First-principles data

crystal & symmetry & case & theory & work function Φ [eV] \\
\hline
(101)-oriented orthorhombic AlCY surface & Cmcm & - & r2SCAN & 3.6 \\
(01$\bar{1}$8)-oriented rhombohedral AlMg$_2$Pd$_4$Sn surface & R$\bar{3}$m & - & r2SCAN & 4.3 \\
orthorhombic PrRhIn4(211) slab & Pmma & - & r2SCAN+rVV10 & 4.1 \\
SrGe2 & P-3m1 & (02-21) surface & r2SCAN & 3.6 \\
(001)-oriented tetragonal Hf$_2$IrN$_2$ surface & I4/mmm & - & r2SCAN & 2.1 \\
(01$\bar{1}$4)-oriented trigonal Cu$_2$GaY$_3$ surface & P$\bar{3}$m1 & - & r2SCAN & 3.5 \\
Ca7Bi3O2 & Cmmm & (010) surface & r2SCAN+rVV10 & 2.2 \\
(111)-oriented tetragonal Rh$_5$Y$_4$Zr surface & P4/mmm & - & r2SCAN & 3.5 \\